First-principles data

According to DFT-PBEsol, IrCuAl3 [P3m1, #156] (-3.6% biaxial strain in the (10-10) plane) has a theoretical bandgap of 0.00 eV. According to DFT-PBEsol, NiFe [Pmmn, #59] has a net spin moment of 1.57 Bohr magnetons per atom. As measured, Fe0.5Ni0.5 (alloy, Fm-3m) has a saturation moment per atom of 1.56 μB (single crystal, 300 K, disordered, volume magnetization). According to PBE+U, Na3FeO3 [P2_1/c, #14] has an E_f of -1.72 eV atom⁻¹. At the HSE06@PBE level, Al6TeSe2S3 [Cm, #8] shows a theoretical bandgap of 1.93 eV.